First-principles data

InAl3As2Sb2 [R3m] / MS-PBEl / mean electron mass: 0.09 m_e
GaInTeS [Pm] / vdW-DF2 / mean electron mass: 0.52 m_e